aqueous [Ba(C3H2O4)(H2O)8], tricapped trigonal prismatic, singlet, ligand bound by 1 carboxyl O; ligand, in any protonation state: malonate by ωB97M-V/SMD//B3LYP-D4 with no outer waters => intrinsic atomic orbital charge on Ba 1.82 e, intrinsic atomic orbital charge on the malonate ligand -1.77 e, mean intrinsic atomic orbital charge per water ligand -0.01 e, intrinsic atomic orbital charge on the most positive H 0.423 e